V_Si near the SiO$_{2}$/4H-SiC(1$\bar{1}$00) interface, 4H-SiC side of interface 1, depth 5.5 Å, site with 4 C neighbors / r2SCAN (remark: one site in one model; the defect moves or rebonds away from this site; the same calculation in HSE06 missed its lab check) / thermodynamic charge-state transition energy (+2/+1) measured from the valence band top of 4H-SiC 0.88 eV / thermodynamic charge-state transition energy (+1/0) measured from the valence band top of 4H-SiC 1.67 eV / thermodynamic charge-state transition energy (0/-1) measured from the valence band top of 4H-SiC 1.36 eV